| compound | space group | system | functional | remark | result |
|---|---|---|---|---|---|
| Ca10 O24 P6 Se1(01-11) | P-3 | terminated by half a layer of O over half a layer of Ca, half a layer of O and O | r²SCAN | - | outer atoms move out from slab middle (O) -0.07 Å |
| Ca1 P2 Pd2 | I4/mmm | dilute F_P center | r²SCAN | with a chemical potential of -0.46 eV for the replaced atom | heat of solution from its element -1.79 eV |
| monoclinic ZrO2 | P21/c | C on O's site next to Ga on Zr's site | r²SCAN | - | lowest energy found relative to the nearest pair (charge -3, 4.63 Å apart) 0.40 eV; lowest energy found relative to the nearest pair (charge -3, 4.94 Å apart) 0.44 eV |
| C15 ScIr2 | Fd-3m | (100) surface, ending in half a plane of Ir over Sc | r²SCAN | - | surface energy 2.3 J/m2 |